Relaxed structures from a DFT study of N on O's site near the interface of amorphous Al2O3 on amorphous InGaZn4O7

They can include metastable forms and reference structures, such as a clean host or a free molecule. Learned potentials proposed many of the starting structures, and made any amorphous part.

A periodic cell (Al104Ga22In22NO309Zn88, charge +4, net moment 1 μB), relaxed in HSE06:
546
Lattice="11 11 0 -11 11 0 0 0 25.5228" pbc="T T T"
Zn 3.569 4.392 0.002
Al -7.358 12.352 0.008
Zn 3.596 15.414 0.041
Zn 0.587 12.384 0.124
O -5.468 14.93 0.147
Zn 0.581 1.344 0.165
O -2.419 7.763 0.192
O 5.545 14.899 0.175
O -2.424 18.748 0.167
Al -0.273 4.573 0.324
Al -0.293 15.621 0.337
Zn 2.261 6.992 0.39
Zn -0.468 7.878 0.415
Zn 5.12 8.64 0.371
Zn -5.893 8.651 0.378
Zn 2.258 17.986 0.357
Zn -0.463 18.925 0.367
Ga -4.32 11.508 0.468
Ga 6.674 11.488 0.511
O -3.97 9.742 0.595
O 7.031 9.719 0.571
In -3.417 16.827 0.643
In -3.405 5.832 0.669
O -7.782 8.846 0.769
O 3.23 8.862 0.774
O 3.021 5.6 1.411
O -4.973 7.218 1.434
O 6.033 7.184 1.428
Zn -2.368 13.339 1.38
Zn 8.636 13.303 1.398
O 2.996 16.612 1.431
O -7.053 12.879 1.667
O 3.966 12.86 1.657
O -0.557 1.557 1.805
O -0.553 12.572 1.78
O -3.244 15.015 2.044
O -3.222 3.971 2.052
O -0.102 4.466 2.107
O 0.896 7.583 2.119
In 7.745 8.445 2.11
In -3.244 8.451 2.122
O 6.884 12.347 2.12
O -4.105 12.376 2.072
O -0.151 15.491 2.131
O 0.881 18.602 2.066
In -5.297 14.192 2.2
In 5.739 14.182 2.242
Zn 4.479 6.5 2.373
Zn 4.474 17.517 2.356
Zn 1.392 5.673 2.557
O -2.339 6.58 2.553
Zn -8.637 8.897 2.596
Zn 2.379 8.903 2.585
Zn 1.364 16.706 2.567
O -2.27 17.621 2.595
Zn -0.345 10.901 2.709
Zn 10.659 10.898 2.772
O -1.464 9.348 2.983
O -9.356 10.681 3.022
O 1.657 10.697 2.981
Ga -7.957 11.947 3.001
Ga 3.055 11.97 2.994
O -1.5 20.36 2.971
Zn 0.334 2.788 3.142
Zn 0.325 13.788 3.146
O 4.85 4.849 3.331
O 4.888 15.862 3.282
Zn -0.555 18.653 3.444
Zn -0.504 7.677 3.516
In -2.087 4.815 3.631
O -7.224 7.875 3.618
O 3.786 7.897 3.6
In -2.045 15.813 3.618
O 6.924 9.539 3.654
O -4.029 9.579 3.668
Zn -4.707 11.549 3.737
O 2.173 2.421 3.79
O -6.624 10.933 3.757
O 4.359 11.007 3.837
Zn 6.283 11.612 3.848
O 2.168 13.428 3.781
O -5.534 13.432 4.231
Zn -5.72 8.887 4.404
Zn 5.246 8.932 4.43
O 5.499 13.52 4.354
O 1.971 5.455 4.455
O 1.916 16.405 4.458
In 3.423 3.831 4.639
Ga -2.344 10.023 4.627
Ga 8.602 9.955 4.628
In 3.454 14.845 4.557
O -0.808 3.407 4.669
O -0.814 14.354 4.698
Zn -5.248 5.69 4.824
O 10.222 11.135 4.784
O -0.742 11.183 4.762
Zn -5.236 16.674 4.819
O 0.896 19.338 4.782
O 0.93 8.438 4.88
O -1.077 6.352 5.009
Zn 2.595 7.317 5.047
Zn 1.062 10.41 4.979
Zn 2.573 18.251 5.041
Zn -9.999 10.3 5.071
O -1.09 17.263 5.091
O -3.445 15.919 5.241
O -3.437 4.984 5.283
O 7.608 11.365 5.388
O -3.344 11.463 5.365
O -4.661 7.348 5.533
O 6.325 7.299 5.6
Zn -6.749 11.418 5.631
In 0.352 4.85 5.7
Zn 4.178 11.484 5.711
In 0.352 15.792 5.781
Ga -2.885 6.838 5.899
O -2.115 8.668 5.883
Zn 9.335 12.515 5.904
Zn -1.582 12.576 5.942
In -4.516 14.032 5.919
Ga -2.899 17.784 5.944
O -2.14 19.587 5.861
O -8.612 11.21 6.117
O -6.209 15.424 6.099
O 4.59 15.624 6.066
O -5.961 9.68 6.175
O 4.957 9.707 6.186
O 2.31 11.211 6.216
In 6.374 14.201 6.178
In -0.263 18.91 6.497
O 1.766 3.553 6.607
In -0.249 8.019 6.575
O 3.239 7.659 6.833
O 1.663 14.553 6.815
O 3.157 18.652 6.841
Zn 1.436 1.635 6.885
Zn -4.396 10.699 6.857
Zn 6.512 10.758 6.907
O -5.631 12.425 6.943
O 5.273 12.429 7.044
Zn 1.437 12.631 7.113
O 8.119 13.43 7.135
O -2.89 13.577 7.141
Zn -5.795 8.026 7.163
Zn 5.297 8.084 7.223
Zn -8.29 9.548 7.305
Zn 2.777 9.556 7.348
O 0.454 6.168 7.376
O 0.712 20.436 7.402
O -0.356 1.47 7.542
O 0.457 17.173 7.462
O -2.388 6.796 7.735
O -0.406 12.4 7.667
O 0.81 9.258 7.796
O -2.42 17.761 7.798
Zn 4.672 5.049 7.887
Zn 4.579 16.067 7.97
Zn 2.176 6.827 8.174
O 6.166 15.003 8.199
Zn 2.22 17.77 8.269
O 6.602 9.55 8.43
Zn -6.873 12.079 8.43
Zn -1.36 2.805 8.536
Ga 1.894 3.761 8.466
O -5.49 6.72 8.517
O 5.586 6.658 8.534
O -4.213 9.732 8.493
Zn -0.089 21.78 8.47
Zn 4.125 12.17 8.617
Zn -4.073 13.153 8.617
Zn 0.055 10.772 8.724
Zn -1.293 13.834 8.667
Ga 1.852 14.802 8.665
Zn -3.767 5.561 8.82
O -7.226 10.211 8.79
Zn 6.943 13.318 8.755
O 3.02 5.116 8.874
Zn -0.859 5.67 8.871
O 3.727 10.252 8.902
O -8.529 13.047 8.852
O -5.151 14.863 8.928
O 2.443 13.082 9.011
Zn -3.823 16.537 8.99
Zn -0.882 16.733 8.958
In -2.743 8.435 9.073
In 8.15 8.395 9.096
O 3.021 16.125 9.142
O 0.353 4.012 9.399
O -2.274 4.366 9.361
O -2.338 15.418 9.419
O 0.25 15.06 9.512
O 9.385 10.011 9.554
O -1.539 10.022 9.701
O -5.457 12.339 9.807
O 5.68 12.373 9.908
O 2.116 18.703 9.926
O 2.385 7.439 9.984
Zn 5.496 10.221 10.085
Zn -5.36 10.256 10.091
O -9.946 10.852 10.089
O 8.527 12.908 10.109
O -2.524 12.977 10.098
O -0.689 7.042 10.236
O -3.529 7.041 10.391
Zn -5.513 7.22 10.385
Zn 5.476 7.259 10.381
O 1.092 10.941 10.417
In -8.195 9.537 10.508
Ga -5.786 14.015 10.502
O -0.749 17.99 10.46
O -3.561 18.056 10.54
In 2.714 9.523 10.635
Ga 8.376 11.178 10.673
Ga -2.534 11.263 10.727
Zn 3.242 5.537 10.797
In -9.055 12.585 10.896
Ga 0.908 7.189 11.039
Ga -2.637 3.585 11.099
O -7.492 14.403 11.145
Ga -2.726 14.611 11.107
Zn -0.249 20.894 11.13
O 4.627 8.748 11.18
O -6.303 8.811 11.152
In 2.161 12.663 11.185
Zn 3.387 16.147 11.245
Ga 0.924 18.191 11.191
O 7.056 10.146 11.295
Ga 5.367 13.486 11.327
Zn 0.245 4.296 11.37
Zn -0.327 9.797 11.401
O -3.935 10.402 11.408
O 3.7 14.234 11.424
O 6.577 14.876 11.378
Zn 0.159 15.461 11.542
O 3.677 11.22 11.56
O -4.486 14.736 11.569
Zn -2.139 6.857 11.745
O -7.806 11.152 11.727
O 0.311 2.422 11.904
O -1.525 4.864 11.901
O 4.745 6.103 11.921
Zn -2.156 17.843 11.892
O -6.104 6.153 11.984
O 1.11 8.691 12.033
O 0.5 13.632 12.039
O 1.582 5.702 12.056
O -1.728 15.882 12.076
O 1.617 16.726 12.117
O 9.477 10.925 12.168
O -1.41 11.172 12.201
O 0.704 19.689 12.18
O -1.669 8.506 12.713
Zn -4.647 5.231 12.832
O -5.819 12.561 12.838
Zn -4.961 16.11 12.81
Ga -1.036 1.533 12.87
Zn -6.241 7.943 12.947
Zn 4.716 7.927 12.942
Ga -0.781 12.673 12.947
O 8.417 13.525 12.92
Zn 3.381 3.515 13.031
Zn -3.256 9.601 12.996
Zn 7.575 9.551 13.045
O -2.454 13.521 13.035
O 5.52 12.687 13.126
Al 4.035 11.571 13.223
Al -7.3 11.571 13.341
O 2.776 12.7 13.527
O -8.457 12.87 13.529
O -2.29 18.96 13.631
O -3.105 6.22 13.668
Zn -1.69 4.959 13.848
Al 2.094 6.236 13.784
Zn -0.111 8.491 13.829
O 3.066 18.607 13.85
O 3.046 7.702 13.869
Zn 4.178 14.174 13.929
Zn -0.262 19.427 13.856
N -5.459 13.143 13.985
Zn -2.045 15.427 13.989
O -4.641 8.538 14.096
Al 2.101 17.123 14.089
O 6.159 8.419 14.155
Ga -3.578 12.776 14.229
Ga 7.07 13.269 14.182
Zn 1.361 13.869 14.191
O 2.748 15.46 14.245
Zn 1.025 2.569 14.332
O 2.972 4.78 14.319
O -6.883 10.146 14.326
O 4.157 10.202 14.307
O -3.924 15.795 14.31
O 6.291 14.987 14.424
O -0.308 1.175 14.46
O 0.559 6.761 14.494
O 0.002 12.381 14.508
O 0.492 17.807 14.527
O -0.299 4.002 14.56
O 7.128 10.766 14.596
O -3.756 10.897 14.606
O -0.331 15.057 14.572
O 1.126 9.757 14.682
O 1.141 20.714 14.72
Al -8.238 9.016 14.878
Al 2.773 9.143 14.873
O -6.269 12.745 14.928
Al -3.401 7.476 14.951
Al 7.449 7.71 15.272
Al -5.294 9.921 15.297
Al 5.668 9.886 15.286
Al -10.794 10.934 15.549
Al 0.302 11.065 15.553
O -1.929 7.934 15.804
O 7.848 12.852 15.85
O 4.25 13.788 15.867
Al -4.779 4.929 15.99
O 9.608 10.178 15.983
O -3.078 12.897 15.988
Al -4.614 15.833 15.961
Al 3.079 4.434 16.15
O -1.314 10.476 16.066
Al 8.071 11.105 16.06
O 4.553 16.368 16.137
O 2.209 17.015 16.148
O 1.617 3.329 16.223
O -4.238 6.588 16.169
O 6.345 6.564 16.164
Al 0.655 6.78 16.249
Al -2.923 11.146 16.237
O -6.14 14.899 16.192
Al 3.118 15.234 16.16
Al -0.1 3.991 16.268
O 2.351 6.141 16.333
O 1.565 14.22 16.302
Al -0.089 14.914 16.272
Al 0.605 17.701 16.277
O -2.125 18.448 16.428
O -7.777 8.707 16.501
O 3.203 8.881 16.517
O 6.639 8.96 16.587
O 5.346 11.125 16.643
O -5.524 11.241 16.641
O -4.504 9.052 16.677
O -3.318 4.326 16.895
O -0.536 5.617 16.862
O -10.104 11.689 16.889
Al -5.986 12.997 16.887
O -3.153 15.424 16.861
Al -1.195 8.971 17.002
O 1.065 11.467 17.003
O -0.456 16.512 16.967
O 0.471 8.334 17.068
Al 4.81 12.76 17.125
O 0.454 19.266 17.119
Al -1.237 19.817 17.119
O -1.053 3.04 17.297
O -0.97 13.913 17.335
Al 1.705 2.037 17.509
Al 8.049 13.641 17.491
Al 3.602 17.236 17.48
Al 1.659 12.956 17.584
Al -2.819 13.766 17.582
Al -2.137 16.712 17.61
Al -2.169 5.444 17.683
Al -4.526 7.528 17.767
Al 6.332 7.47 17.797
Al 2.04 8.945 17.795
O 7.755 11.015 17.818
O -7.566 12.655 17.764
Al 2.103 19.745 17.829
Al 3.319 6.321 17.855
O -3.237 11.005 17.942
O 3.14 4.586 18.033
O 3.199 15.539 18.009
Al -4.886 10.311 18.061
Al 6.119 10.32 18.064
O 3.326 12.539 18.055
O 6.169 13.522 18.083
O -4.709 13.578 18.067
O -5.884 6.547 18.426
O 4.963 6.49 18.434
O -3.133 6.654 18.53
O -3.333 17.611 18.623
O 2.561 18.223 18.572
O 2.371 7.434 18.697
O -1.416 9.474 18.702
O -1.458 20.455 18.736
O -8.691 10.193 18.787
O 1.17 2.912 18.942
O 5.797 8.822 18.957
O 2.276 10.146 19.006
O 8.833 12.934 19.039
O 1.162 13.892 19.004
Al -0.743 3.085 19.15
O -5.046 8.842 19.052
O -2.145 12.981 19.135
O -1.768 15.657 19.132
O -1.748 4.621 19.22
Al -7.557 11.521 19.216
Al -0.71 14.143 19.176
Al -1.998 11.205 19.314
Al 8.99 11.168 19.264
O 5.191 11.235 19.404
O -5.815 11.255 19.372
Al 3.405 11.445 19.422
Al 2.564 15.107 19.576
Al 2.571 4.111 19.666
Al -5.173 14.079 19.683
Al 5.786 14.11 19.708
O -4.489 4.706 20.049
O 1.169 5.356 20.038
O 1.201 16.316 20.031
Al -5.747 5.944 20.076
Al 5.251 5.911 20.107
Al -0.985 8.579 20.13
O -6.979 13.987 20.124
O -4.508 15.678 20.089
Al -0.885 19.543 20.111
O 0.844 19.471 20.094
O -0.269 0.308 20.242
Al -2.812 5.679 20.203
O 4.009 14.049 20.185
Al -2.818 16.649 20.169
O 0.728 8.491 20.307
O -0.283 11.315 20.335
Al 2.115 17.972 20.292
Al 1.933 7.088 20.389
Al -9.728 10.223 20.369
O -1.631 18.048 20.445
O -1.668 7.064 20.5
Al 1.216 10.22 20.542
O 3.631 5.514 20.616
Al -5.911 8.645 20.578
Al 5.016 8.662 20.565
O -3.161 10.82 20.624
O 7.822 10.802 20.578
O 3.635 16.573 20.627
O -8.476 11.495 20.76
Al -4.805 11.354 20.93
O 2.487 11.492 20.931
O -0.421 3.051 20.957
O -7.632 8.338 20.958
O 3.32 8.336 21.013
Al 6.202 11.374 20.97
O -0.43 14.107 20.999
O 5.882 7.195 21.149
O -4.937 13.1 21.144
O -5.072 7.166 21.18
O 6.034 13.116 21.162
Al 0.548 4.453 21.407
Al 0.602 15.465 21.432
Al -0.191 1.446 21.677
O -1.432 9.227 21.727
O -5.635 9.974 21.667
O 5.334 9.983 21.657
Al -0.211 12.505 21.725
O -1.382 20.225 21.671
O 2.168 3.821 21.947
Al -6.56 13.593 21.854
Al 4.402 13.619 21.901
O 2.197 14.835 22.029
O -2.598 16.598 22.022
O -2.609 5.589 22.055
O 1.862 6.638 22.146
O 1.869 17.658 22.107
Al -1.936 7.331 22.235
Al 8.474 10.493 22.245
Al -1.927 18.327 22.181
O -9.989 10.121 22.323
Al -2.531 10.527 22.292
Al 3.306 5.327 22.477
O 0.975 10.148 22.476
Al -8.578 11.342 22.548
O 9.294 12.141 22.535
Al 3.326 16.351 22.496
O -1.718 12.176 22.574
Al -7.987 8.081 22.726
Al 2.383 11.378 22.705
O -6.939 12.131 22.748
Al 3.03 8.061 22.776
O 4.053 12.155 22.836
O -6.252 15.077 22.803
O 4.762 15.098 22.836
O 1.145 1.639 22.911
O -0.209 4.861 22.96
O -3.334 7.962 23.038
O 7.668 7.983 22.968
O 6.877 11.34 22.953
O -4.128 11.354 22.995
O 1.101 12.693 22.988
O -0.191 15.884 22.971
O -6.744 6.846 23.134
O 4.26 6.807 23.133
Al -4.982 7.233 23.09
Al 6.018 7.241 23.061
O -0.527 7.514 23.319
Al -2.015 15.63 23.339
O -0.524 18.524 23.272
Al -0.325 20.341 23.347
Al -2.026 4.613 23.36
Al -0.358 9.334 23.428
Al 5.098 10.543 23.396
Al -5.892 10.553 23.389
O -3.42 14.432 23.389
O 7.593 14.396 23.415
O 3.314 9.83 23.495
O -7.702 9.859 23.468
Al -3.084 12.717 23.535
Al 7.942 12.676 23.542
Al 0.862 17.389 23.644
Al 1.685 3.268 23.718
Al 0.853 6.361 23.666
Al 1.683 14.334 23.766
O 9.003 9.959 23.907
O 2.305 5.071 24.047
O -2.006 9.978 23.96
Al 6.082 15.236 24.021
Al -4.932 15.257 23.989
O -5.214 8.88 24.105
O 5.792 8.861 24.088
O 2.324 16.135 24.082
O -4.43 5.897 24.231
O 1.984 7.859 24.229
O -4.42 16.912 24.192
O 1.977 18.885 24.197
Al 7.738 8.891 24.546
Al -3.274 8.902 24.581
O -7.936 13.731 24.699
O 3.056 13.773 24.741
Al -8.842 9.585 24.985
Al 2.148 9.57 24.991
O 0.432 3.166 25.059
O -1.892 4.752 25.138
O 0.336 9.516 25.141
O -5.927 11.409 25.079
O 5.087 11.39 25.092
O 0.444 14.225 25.107
O -1.903 15.759 25.125
O 0.338 20.561 25.057
O -2.978 12.519 25.252
O 8.025 12.471 25.265
O 0.396 6.142 25.432
O 2.204 11.349 25.375
O 0.374 17.176 25.412
O -8.797 11.328 25.495
Al 3.662 12.366 25.503
